We ran PBE on an isolated sheet of Se₂Te₂TiZr and found that its work function is 5.05 eV.

When an isolated sheet of HfSe₄Sn is calculated with PBEsol, the work function is 5.84 eV.

When an isolated sheet of MoPtS₄ is calculated with PBEsol, the work function is 5.50 eV.

We ran PBEsol on an isolated sheet of Se₃TeTiW (+0.75% biaxial strain in its plane) (remark: doubtful) and found that its work function is 5.52 eV.